Computed values

An O atom (bonded to 2 In and 1 Ga; 3.94 Å from the defect) at interstitial H (charge -1; as a hydroxyl; nearest metals Zn at 2.3 Å, In at 2.6 Å, In at 2.7 Å, In at 2.8 Å and Ga at 2.9 Å) in low-density a-InGaZnO4 model with ρ = 4.75 g·cm⁻³ was studied in LAK on r2SCAN geometries (remark: such values missed their lab check; a learned potential made the glass; metals trap two of the electrons, and in HSE06 such forms are almost never as stable as charge +1; includes a lasting rearrangement of the glass), where its C_Q(¹⁷O) equals 3.84 MHz.